First-principles data

When a surface Si atom (bonded to 4 Ni and Si, and to C of the adsorbate; level with the adsorbate-free surface's top heavy atom) beside intact adsorbed Mo(CO)6 on bare (010) surface of NiSi (space group Pnma, b < a and b < c) (coverage 0.89 per nm²) is calculated with r2SCAN+rVV10 (remark: the thin slab distorts; the surface is metastable, as it has a lower form; at best metastable, as a reacted form is lower; a bond of the surface opens), the shortest bond length Si-Ni is 2.25 Å, the longest bond length Si-Ni is 2.41 Å, the bond length Si-Si is 2.49 Å and the bond length Si-C (to the adsorbate) is 1.83 Å.